First-principles data

Task: estimate the HSE06 hybrid DFT result for Ni3SnSe4 (space group Amm2).
Answer: calculated band gap 0.00 eV

Q: What does DFT-LDA give for ordered AlP0.5As0.5(100) surface (space group Pca21) (6.8 Å film)?
A: The electron affinity is 4.17 eV.